DFT results

tetragonal InGaSb₂ (001) [zincblende (100)]/tetragonal ZnSnSb₂ (100) heterointerface, lattice match 3; r²SCAN+rVV10 with HSE06 band edges (remark: not checked against measurements); VBO (InGaSb₂ − ZnSnSb₂) -0.01 eV; CBO (InGaSb₂ − ZnSnSb₂) -0.26 eV
trigonal SrMg₂N₂ (0001)/cubic PbS (100) heterointerface; r²SCAN+rVV10 with HSE06 band edges; VBO (SrMg₂N₂ − PbS) -0.07 eV
tetragonal InGaP₂ (112) [zincblende (110)]/tetragonal AgInS₂ (110) heterointerface, lattice match 2; r²SCAN+rVV10 (remark: not checked against measurements); VBO (InGaP₂ − AgInS₂) 0.25 eV; CBO (InGaP₂ − AgInS₂) 0.84 eV
tetragonal CaO₂ (001)/hexagonal WSe₂ (0001) heterointerface; r²SCAN+rVV10 with HSE06 band edges; VBO (CaO₂ − WSe₂) -1.54 eV; CBO (CaO₂ − WSe₂) 2.15 eV
cubic SrZrO₃ (110)/cubic AlAs (110) heterointerface; r²SCAN+rVV10 with HSE06 band edges; VBO (SrZrO₃ − AlAs) -2.92 eV; CBO (SrZrO₃ − AlAs) -0.05 eV
orthorhombic DyCl₃ (001)/orthorhombic BaTiO₃ (100) heterointerface; r²SCAN+rVV10 with HSE06 band edges (remark: 4f levels left out); VBO (DyCl₃ − BaTiO₃) -1.57 eV; CBO (DyCl₃ − BaTiO₃) -0.30 eV
rhombohedral CdCN₂ (112̄0)/trigonal PtS₂ (0001) heterointerface; r²SCAN+rVV10 with HSE06 band edges; VBO (CdCN₂ − PtS₂) 0.36 eV; CBO (CdCN₂ − PtS₂) 2.76 eV
hexagonal CdS (101̄0)/tetragonal CuInSe₂ (101) heterointerface; r²SCAN+rVV10 with HSE06 band edges (remark: this method missed its lab check); VBO (CdS − CuInSe₂) -1.35 eV; CBO (CdS − CuInSe₂) 0.10 eV; vs measured: the interface of CdS with CuInSe2: valence band offset = 0.8 eV (CuInSe2's edge is the higher, polycrystal, Cu-poor film surface, chemical bath deposited CdS, S/Se intermixing, photoelectron spectroscopy), conduction band offset = 0.31 eV (in size, (001) face, CdS on decapped CuInSe2(001), photoemission)
cubic GaSb (110)/tetragonal InGaSb₂ (100) [zincblende (110)] heterointerface, lattice match 3; HSE06 (remark: this method missed its lab check); VBO (GaSb − InGaSb₂) -0.09 eV; CBO (GaSb − InGaSb₂) 0.45 eV
rhombohedral RbSmS₂ (101̄4)/orthorhombic BaZnOS (010) heterointerface; r²SCAN+rVV10 with HSE06 band edges (remark: 4f levels left out); VBO (RbSmS₂ − BaZnOS) 0.41 eV; CBO (RbSmS₂ − BaZnOS) 0.12 eV
cubic AlP (110)/orthorhombic TlI (001) heterointerface; r²SCAN+rVV10 with HSE06 band edges; VBO (AlP − TlI) 0.18 eV
orthorhombic BaPdS₂ (110)/cubic AlSb (110) heterointerface; r²SCAN+rVV10 with HSE06 band edges; VBO (BaPdS₂ − AlSb) -1.17 eV; CBO (BaPdS₂ − AlSb) -1.52 eV
Cmcm AgCuS(010) on Pnma CaSnO3(010); r²SCAN+rVV10 with HSE06 band edges; VBO (AgCuS − CaSnO₃) 2.52 eV; CBO (AgCuS − CaSnO₃) -0.56 eV
orthorhombic K₂S₃ (010)/cubic MgS (100) heterointerface; r²SCAN+rVV10 with HSE06 band edges; VBO (K₂S₃ − MgS) 0.29 eV; CBO (K₂S₃ − MgS) -1.18 eV
orthorhombic BaTiO₃ (100)/tetragonal AlInAs₂ (100) [zincblende (110)] heterointerface; r²SCAN+rVV10 with HSE06 band edges; VBO (BaTiO₃ − AlInAs₂) -2.93 eV; CBO (BaTiO₃ − AlInAs₂) -0.82 eV
tetragonal SrMoO₄ (001)/tetragonal Cu₂ZnGeSe₄ (001) heterointerface; r²SCAN+rVV10 with HSE06 band edges; VBO (SrMoO₄ − Cu₂ZnGeSe₄) -3.62 eV; CBO (SrMoO₄ − Cu₂ZnGeSe₄) 0.77 eV
tetragonal AgGaS₂ (101)/cubic Ge (110) heterointerface; r²SCAN+rVV10 with HSE06 band edges; VBO (AgGaS₂ − Ge) -1.58 eV; CBO (AgGaS₂ − Ge) 0.02 eV
monoclinic Lu₂WO₆ (001)/cubic SrZrO₃ (110) heterointerface; r²SCAN+rVV10 with HSE06 band edges; VBO (Lu₂WO₆ − SrZrO₃) -0.49 eV; CBO (Lu₂WO₆ − SrZrO₃) -0.60 eV
F-43m GaN(110) on I4/mmm Ca4Sb2O(001); r²SCAN+rVV10 with HSE06 band edges; VBO (GaN − Ca₄Sb₂O) -1.81 eV; CBO (GaN − Ca₄Sb₂O) -0.17 eV
orthorhombic Cu₂MgSiS₄ (110)/rhombohedral Sr₂NBr (101̄1) heterointerface; r²SCAN+rVV10 with HSE06 band edges; VBO (Cu₂MgSiS₄ − Sr₂NBr) -0.96 eV; CBO (Cu₂MgSiS₄ − Sr₂NBr) -0.73 eV
I41/amd TiO2(101) on Fm-3m PbSe(110); r²SCAN+rVV10 with HSE06 band edges; VBO (TiO₂ − PbSe) -3.42 eV
trigonal SrMg₂As₂ (101̄1)/tetragonal SrS₂ (112) heterointerface; r²SCAN+rVV10 with HSE06 band edges; VBO (SrMg₂As₂ − SrS₂) 0.14 eV; CBO (SrMg₂As₂ − SrS₂) -0.38 eV
cubic HfO₂ (110)/cubic C (110) heterointerface; r²SCAN+rVV10 with HSE06 band edges; VBO (HfO₂ − C) -2.93 eV; CBO (HfO₂ − C) -2.80 eV; vs measured: C on HfO2: Schottky barrier for electrons = 2.05 eV (graphene contact); the interface of C with HfO2: valence band offset = 2.6 eV (C's edge is the higher, 120 C ALD film on H-terminated diamond)
orthorhombic Bi₂S₃ (100)/orthorhombic Sb₂S₃ (100) heterointerface; r²SCAN+rVV10 with HSE06 band edges; VBO (Bi₂S₃ − Sb₂S₃) -0.28 eV
rhombohedral LiRhO₂ (0001)/rhombohedral CaCN₂ (011̄2) heterointerface; r²SCAN+rVV10 with HSE06 band edges; VBO (LiRhO₂ − CaCN₂) 0.21 eV; CBO (LiRhO₂ − CaCN₂) -1.26 eV
orthorhombic Sn₂S₃ (001)/trigonal CaI₂ (0001) heterointerface; r²SCAN+rVV10 with HSE06 band edges; VBO (Sn₂S₃ − CaI₂) 1.33 eV; CBO (Sn₂S₃ − CaI₂) -1.73 eV
tetragonal AgInTe₂ (110)/tetragonal ZnSnSb₂ (110) heterointerface; HSE06 (remark: not checked against measurements); VBO (AgInTe₂ − ZnSnSb₂) -0.55 eV; CBO (AgInTe₂ − ZnSnSb₂) -0.11 eV
tetragonal MgGeP₂ (101)/hexagonal BeO (101̄0) heterointerface; r²SCAN+rVV10 with HSE06 band edges; VBO (MgGeP₂ − BeO) 4.10 eV; CBO (MgGeP₂ − BeO) -3.41 eV
tetragonal HgCdTe₂ (001) [zincblende (100)]/tetragonal InGaSb₂ (001) [zincblende (100)] heterointerface, lattice match 2; r²SCAN+rVV10 with HSE06 band edges (remark: not checked against measurements); VBO (HgCdTe₂ − InGaSb₂) -0.37 eV; CBO (HgCdTe₂ − InGaSb₂) -0.05 eV
cubic YNiSb (110)/cubic HfPdSn (110) heterointerface; r²SCAN+rVV10 with HSE06 band edges; VBO (YNiSb − HfPdSn) -0.08 eV; CBO (YNiSb − HfPdSn) -0.26 eV
tetragonal Ba₃In₂O₆ (001)/hexagonal GaS (0001) heterointerface; r²SCAN+rVV10 with HSE06 band edges; VBO (Ba₃In₂O₆ − GaS) 0.76 eV; CBO (Ba₃In₂O₆ − GaS) 0.60 eV
Fm-3m GeTe(100) on Pm-3m KHgF3(100); r²SCAN+rVV10 with HSE06 band edges; VBO (GeTe − KHgF₃) 1.99 eV; CBO (GeTe − KHgF₃) 0.11 eV